Computed values

[r2SCAN] SrSc2HfO6 (P-3m1): calculated energy band gap = 3.72 eV
[BLYP] Mg2GeSe4 (Fd-3m), at 4.5 GPa: calculated energy band gap = 0.00 eV; vs observed: Mg2GeSe4 (orthorhombic, Pnma) at ambient pressure: band gap 2.02 eV (single crystal)
[MS-PBEl] trigonal RbHgBiBr6 (rubidium mercury bismuth bromide) (P312): calculated energy band gap = 2.63 eV
[LDA (VWN)] hexagonal AlNiP (aluminum nickel phosphide) (P63/mmc): calculated energy band gap = 0.00 eV
[HSEsol] monoclinic In2SSe2 (Cm): calculated energy band gap = 1.04 eV
[HSE06] Ge2Se3S (Fmm2): calculated energy band gap = 0.00 eV
[HSE06] monoclinic ordered GeS0.75Te0.25 (C2/m): calculated energy band gap = 0.49 eV
[DD-r2SCANH] Fr2Na3Br2Cl3 (Cm): calculated energy band gap = 7.24 eV